Hf3MoN4 (space group Pmn2_1), niobium substituting for hafnium (site 1 of 3), 16.7% Nb by DFT-PBE → N(E) within ~0.4 eV of EF 0.350 states/eV per atom
InGa3GeO8 (space group P1), neutral vacancy on the oxygen sublattice (site 2 of 8), 26-atom cell, from the pure elements by LAK (remark: doubtful: it includes the strain energy of another functional's geometry) → defect formation energy 4.5 eV